Simulation summary

When an O dangling bond (backed by one Si) with added F near the interface of SiO2 on Si(001) (model 2) (3.8 Å into the amorphous SiO2 from interface 2) is calculated with TASK (remark: one site in one model; one charge is only metastable; a lower structure may be missing; the passivant doesn't stay bonded at the defect; the defect moves or rebonds away from this site; its depth differs with its charge; the same calculation in HSE06 missed its lab check), the -1/-2 trap level above the silicon valence band edge is 1.49 eV.
When the gas-phase reaction Zn(C2H5)2 → ZnH(C2H5) + C2H4 is calculated with r2SCAN-D4//PBE0-D3(BJ) (remark: the same calculation in ωB97M-V missed its lab check on main-group barriers), the ΔH‡ at 298 K for one step is 169.1 kJ mol⁻¹.
We ran rev-vdW-DF2 on the band of the rock of GeH3 bonded to Ge (2 modes per cell) at the reacting site after the step Ge2H6(g) → Ge2H5* + H* (at the two atoms of one dimer (bare Si and bare Ge)) on Si(001)-(2×1) surface terminated with hydrogen except at the reaction site (2.4 nm² surface cell) (remark: the product may have lower forms) and found that its intensity-weighted average harmonic wavenumber is 440 cm⁻¹.
When subsurface F_i in Rh(110) (1.6 F/nm², most stable site at depth ≤ 2.15 Å) is calculated with rev-vdW-DF2 (remark: a host atom moved far off its site), the F local vibrational mode (LVM) frequency, lowest of three, host frozen is 130 cm⁻¹, the F local vibrational mode (LVM) frequency, middle of three, host frozen is 163 cm⁻¹ and the vibrational wavenumber of F in the frozen host (highest of its three modes) is 401 cm⁻¹.
When a Zn atom (bonded to 4 O; 3.75 Å from the defect) at an O vacancy holding two H (charge +2; as one H on metal and a hydroxyl; the missing O was bonded to 2 Ga and 1 Zn; nearest metals Ga at 1.7 Å, Zn at 2.0 Å, Ga at 2.9 Å, Zn at 3.0 Å and Ga at 3.3 Å) in amorphous Ga-Zn oxide (Ga:Zn = 1:5) is calculated with HSE06 on r2SCAN geometries (remark: such values missed their lab check; a learned potential made the glass), the ⁶⁷Zn quadrupole coupling constant (C_Q) is 28.9 MHz.
When Ir on Si's site in zinc-blende SiGe (F-43m) (an ordered alloy, net spin 1 μB at charge 0 and 0 μB at charge -1) is calculated with r2SCAN (remark: the same atoms are lower as another defect; the spin is unsure; such values missed their lab check), the lattice relaxation energy in charge state 0, starting from the relaxed structure of charge state -1 is 0.16 eV, the Huang-Rhys parameter for charge state 0, from the relaxed geometry of charge state -1 is 15, the accepting-mode phonon energy ħΩ for charge state 0, along the 0/-1 configuration coordinate is 10 meV, the lattice relaxation energy in charge state -1, starting from the relaxed structure of charge state 0 is 0.11 eV, the Huang-Rhys parameter for charge state -1, from the relaxed geometry of charge state 0 is 9.3 and the accepting-mode phonon energy ħΩ for charge state -1, along the 0/-1 configuration coordinate is 12 meV.
We ran r2SCAN on HSE06 geometries on the (Mg_C–Ge_C) defect complex in carbon (C) (Fd-3m) (charge -1, spin 1/2, about Cs symmetry, nucleus: C with 4 C at 1.52 to 1.55 Å, 4.27 Å from the atom with the most spin) and found that its atomic spin population (Voronoi partitioning) is 0.012 electrons.
We ran r2SCAN on the recoil ejection of Hf from the surface of hydroxylated monoclinic HfO2(001), with 7.6 bridging OH per nm², then modified (OH replaced by F: 0.9 per nm²) (kick along the outward normal to the Hf atom, which has 5 Hf-O and 1 Hf-F bonds to the surface and lies 1.75 Å below the highest atom, 1.06 nm² cell at 0 K) (remark: not checked against measurements) and found that its unrelaxed removal energy of neutral Hf (all atoms fixed) is 25.05 eV.
When CH3C(CH)OH on the Al-terminated (100) surface of NiAl is calculated with rev-vdW-DF2 (remark: some starts fell apart, so it may be short-lived), the smallest bond length between C of the adsorbate and Al of the surface is 1.99 angstrom, the smallest bond length between O of the adsorbate and Al of the surface is 1.95 angstrom, the r(C–H) within the adsorbate is 1.10 angstrom, the longest C-C bond length in the adsorbate is 1.49 angstrom, the r(C–O) within the adsorbate is 1.45 angstrom and the r(O–H) within the adsorbate is 0.98 angstrom.
When SiGe:Mg (F-43m, [Mg] = 1.5×10²¹ cm⁻³, 6.25% of the Ge sublattice) (ordered-alloy model without spin-orbit coupling, periodic arrangement of neutral dopant atoms, undoped bulk r2SCAN cell dimensions) is calculated with TASK on r2SCAN geometries (remark: not checked against measurements; one dopant per cell can't show mixed charge states), the number of free holes per dopant atom is 2.
When interstitial H near the interface of orthorhombic Hf0.5Zr0.5O2(100) on amorphous Al2O3 (0.9 Å into the orthorhombic Hf0.5Zr0.5O2 from interface 2, bonded to 1 O at charge +1, bonded to 1 Al + 1 Hf + 1 Zr at charge -1) is calculated with HISS (remark: one site in one model; a metastable level in HSE06; the H stays a proton, with its electrons on the stack's own atoms; the same calculation in HSE06 missed its lab check), the (+1/0) charge transition level above the VBM of orthorhombic Hf0.5Zr0.5O2 is 5.70 eV and the (0/-1) charge transition level above the VBM of orthorhombic Hf0.5Zr0.5O2 is 3.06 eV.
When the O atom (of those within 4 Å) whose 1s level changes most at an O vacancy holding one H (charge -1; with two electrons trapped on metals) in amorphous oxide of In and Zn in the atomic ratio 1:3 is calculated with LAK ΔSCF on r2SCAN geometries (remark: not checked against measurements; a learned potential made the glass; without the cell's charged background, about 0.2 eV higher per unit of positive charge; most sites may ionize in a larger cell; some sites aren't minima in HSE06; some sites include a lasting rearrangement of the glass; most sites are probably less stable than at charge +1), the O 1s XPS binding-energy shift from the element's average in the defect-free film (mean over the 3 sites 3-fold coordinated by Zn) is -0.76 eV and the O 1s XPS binding-energy shift from the element's average in the defect-free film (mean over the 5 sites 4-fold coordinated by Zn) is -0.26 eV.
When the (C_N–C_N) defect complex in sinoite (disilicon dinitride oxide) (charge -1, spin 1/2, about C1 symmetry, nucleus: O with 2 Si at 1.61 to 1.63 Å, 2.79 Å from the atom with the most spin) is calculated with HSE06, the smallest-magnitude principal value of the ¹⁷O hyperfine tensor is -10.7 MHz, the ¹⁷O principal hyperfine coupling constant (middle by magnitude) is -10.8 MHz, the ¹⁷O A-tensor eigenvalue of largest magnitude is -17.0 MHz and the core contribution to the ¹⁷O Fermi contact term is 1.26 MHz.
We ran PBE0-D3(BJ)//ωB97X-D3(BJ) on the reactant complex of the gas-phase ligand exchange Ti(CH3)CpCl2 + Al(CH3)3 → Ti(CH3)2CpCl + Al(CH3)2Cl (singlet) (remark: not checked against measurements) and found that its enthalpy at 298 K with respect to the infinitely separated reactants is -43.2 kJ mol⁻¹.
We ran r2SCAN on the B primary knock-on atom (PKA) in boron nitride (BN) (F-43m) (PKA bonded to 4 N, 184-atom supercell, T = 0 K, recoil about 3° off [111] and 3° from the direction to a bonded neighbor, impact parameter 0.1 Å with the N atom 1.6 Å ahead, single trajectory at a PKA energy of 39.1 eV) (remark: not checked against measurements) and found that its total formation energy of the relaxed residual defects is 14.63 eV.
When the Ag impurity on the (111) surface of aluminium (Al) (Fm-3m) (silver adatom in a threefold fcc hollow of the terrace, coverage of one atom per 8.5 Å of step, on unreconstructed vicinal (332) with terraces of width 13.1 Å and close-packed B steps exposing triangular microfacets) is calculated with PBEsol, the perpendicular distance d_⊥ above the bulk-terminated terrace is 1.89 angstrom and the shortest Ag-Al interatomic distance is 2.55 angstrom.
When a surface Si atom (bonded to 3 N, and to O of the adsorbate; 1.8 Å below the adsorbate-free surface's top heavy atom) beside the adsorbed product of the step NH2* + HCOOH → O2CH* + NH3 on β-Si3N4(10-10) with 4.5 NH2 and 4.5 NH per nm² (coverage 0.76 per nm²) is calculated with PBEsol ΔSCF on r2SCAN+rVV10 geometries (remark: its lab check passed, but had no case like this; the product may have lower forms), the Si 2p3/2 core-level binding energy (CLBE, from the surface's pre-adsorption vacuum level, aligned to one measured peak) is 106.12 eV and the Si 2p3/2 relative binding energy (substrate line set to zero) is 0.66 eV.
We ran rev-vdW-DF2 on the band of the symmetric Si-C stretch of CH3 bonded to Si and W (one mode per cell) at the reacting site after the step SiMe3(NMe2) → SiMe3* + NMe2* on bare tungsten (110) substrate (1.1 nm² surface cell) (remark: the product may have lower forms) and found that its mean length of the bonds involved in the stretch is 1.928 angstrom.
We ran HSE06 ΔSCF on r2SCAN+rVV10 geometries on a Si atom (bonded to 3 H and N; one of 2 alike) of intact adsorbed trisilylamine on hydroxylated anatase TiO2(001) at a terminal OH coverage of 4.7 nm⁻² (areal coverage of 0.78 per square nanometer) (remark: not checked against measurements; the real surface's full reconstruction is left out) and found that its Si 2p3/2 core-level shift with respect to gaseous SiH3(NSi2H6) (its Si bound to 3 H and N) is -0.60 eV.
We ran r2SCAN with spin–orbit coupling on La3Cd2As6 (lanthanum cadmium arsenide) (C2/m) (crystal structure from r²SCAN, cell edges b, c, a in order of increasing length) and found that its Fermi velocity averaged over the Fermi surface is 12.5 ×10⁵ m/s.
We ran RPBE at r2SCAN's lattice on the (P_Si–N_O) defect complex in zircon (ZrSiO4) (charge -2, Cs symmetry, local vibrational mode: the highest of 3, mainly a stretch of P-N) (remark: its lab check passed, but had no case like this; may lie within the host's longitudinal optical band) and found that its harmonic vibrational wavenumber is 1139 cm⁻¹.
When InGaZnO4 (R3m) with V on 11.1% of the Zn sites (1.4×10²¹ cm⁻³) (crystal with Ga and Zn in separate layers, periodic array of neutral dopants, at the undoped r2SCAN lattice, no spin-orbit coupling) is calculated with LAK on r2SCAN geometries (remark: not checked against measurements), the dopant-induced shift ΔE of the lowest-lying sublevel of the majority-spin valence-band edge is -0.188 eV, the majority-spin spectral weight of the lowest VBM sublevel is 70 %, the doping-induced energy shift of the second-lowest VBM sublevel, majority spin is 4.156 eV and the spectral weight of the second-lowest-energy component of the split valence band maximum in the majority-spin channel is 13 %.
When the formation of CH2OH* and H* from CH3OH* on the Ru(10-15) slab with Cp preadsorbed at a surface density of 1.8 nm⁻² (supercell area of 1.69 nm²) is calculated with r2SCAN+rVV10//rev-vdW-DF2 (remark: the same calculation in rev-vdW-DF2 missed its lab check on clean surfaces' barriers; the barrier may be too high, as the path starts above the reactants' lowest state; any barrier to entering the layer is left out), the E_TS relative to the gas-phase reactant is -0.33 eV.
When the reaction C=C + HBr → C(Br)-CH of one molecule with one C=C bond in hydrogenated amorphous carbon with 36 atomic percent hydrogen (simulated as C96H54) (at one 1.34 Å bond picked as typical, with the attacked C bonded to 1 H and 2 C, and the double bond's other C to 3 C at angles of 113° and 127° to the bond) is calculated with PBE0-D3(BJ) on r2SCAN+rVV10 geometries (remark: the glass is a bond-switching model), the theoretical E_LUMO − E_HOMO at Γ for the starting cell without the molecule is 4.30 eV, the theoretical zone-center band gap of the supercell with the intact molecule next to the reaction site is 4.32 eV and the theoretical product-state energy gap of the cell at the Gamma point is 4.38 eV.
When an O atom (bonded to 1 In, 1 Ga and 1 Zn; 2.86 Å from the defect) at an O vacancy (charge 0; the missing O was bonded to 1 Ga and 2 Zn; nearest metals Ga at 1.4 Å, Zn at 1.5 Å, Zn at 2.1 Å, Zn at 3.1 Å and In at 3.5 Å) in amorphous In-Ga-Zn oxide (In:Ga:Zn = 2:1:3) is calculated with r2SCAN (remark: such values missed their lab check; a learned potential made the glass), the oxygen-17 quadrupolar coupling C_Q is 3.21 MHz and the quadrupolar asymmetry is 0.52.
When the reaction Ir(hfac)(CO)* → Ir(hfac)* + CO* on Ir(100) (hfac: hexafluoroacetylacetonate) is calculated with harmonic transition-state theory on rev-vdW-DF2 (remark: this method missed its lab check on barriers; a bond is so stretched that an adsorbate may be little more than its pieces; the barrier may be far too high, as the path may not begin at the reactant's lowest pose), the log10 of the forward rate constant in s⁻¹ at 200 °C is 8.1, the log10 of the forward rate constant in s⁻¹ at 300 °C is 8.9 and the log10 of the forward rate constant in s⁻¹ at 400 °C is 9.5.
We ran r2SCAN+rVV10 on the etch step (*NH)Si(CH3)3 + H2O(g) → *NH2 + Si(CH3)3(OH)(g) (H2O breaking the last Si-N back bond) on SiO2(101) surface in the α-cristobalite phase with a silanol number of 4.9 OH/nm² (single silanols) (cell area 1.63 nm²) (remark: this method missed its lab check on barriers; a lower path may exist) and found that its energy barrier from the adsorbed reactants to the transition state is 1.22 eV, its ΔE_TS vs. isolated reactants is 0.48 eV and its backward activation energy E_a,b (adsorbed products as reference) is 1.09 eV.
When an O atom (neighbours Ga at 1.80 Å (which has 4 O), Ga at 1.89 Å (4 O), Zn at 1.98 Å (4 O)) in amorphous Ga-Zn oxide (Ga:Zn = 1:2) (defect-free, quenched sample 3, 1 eV broadening, energy scale calibrated to ZnO's measured peak) is calculated with LAK with a full core hole on r2SCAN geometries (remark: such values missed their lab check; a learned potential made the glass), the photon energy at which the O K-edge absorption cross section first reaches 0.25 Mb is 532.37 eV, the center of mass of the O K-edge XAS spectrum between 528 and 548 eV is 538.86 eV, the O K-edge XAS peak position (1st of 2 peaks) is 537.2 eV and the position of the 2nd of 2 oxygen K-edge absorption peaks is 546.2 eV.
When the V_Al–N complex in Ti2AlC (titanium aluminum carbide) (P6_3/mmc) (N coordination: 2 Al + 2 Ti, incl. E_f of the Al vacancy, μ_N from N2(g), μ_Al from elemental Al) is calculated with r2SCAN (remark: not checked against measurements), the E_sol (no ZPE) is 1.47 eV and the dissolution energy including zero-point vibrational energy is 1.47 eV.
We ran DD-PBE0 on HSE06 geometries on P on Si's site next to Y on Hf's site in HfSiO4 (I41/amd) (charge -1, spin 1/2, about C1 symmetry, nucleus: O with 1 P at 1.68 Å and 2 Hf at 2.08 to 2.19 Å, 1.68 Å from the atom with the most spin) (remark: this charge is never the stable one) and found that its isotropic ¹⁷O HFCC is -144 MHz, its ¹⁷O anisotropic HFCC A_aniso (A∥ = A_iso + 2A_aniso) is -27.2 MHz, its quadrupolar coupling constant χ of oxygen-17 is -4.04 MHz and its atomic spin population (Voronoi partitioning) is 0.169 electrons.
We ran r2SCAN+rVV10 on one Cl2 molecule in Si22C22O33H66 model of organosilicate glass (SiCOH) with a methyl-to-silicon ratio of 1 (remark: not checked against measurements; the glass is a bond-switching model; for the intact gas, which may also react with the glass) and found that its E_sol (most stable site, vs. free gas, < 0 if bound, median of 5 cells) is -0.43 eV and its median of the minimum-energy-site solution energies of 5 cells (ZPVE included, free gas as reference, negative means bound) is -0.41 eV.
We ran HISS on Ag_Ga in CuAu-I ordered InGaAs2 (net magnetization 1 μB (q = -1), 0 μB (q = -2)) (remark: this method missed its lab check) and found that its ε(-1/-2) − E_v is 0.55 eV and its E_c − ε(-1/-2) is 0.40 eV.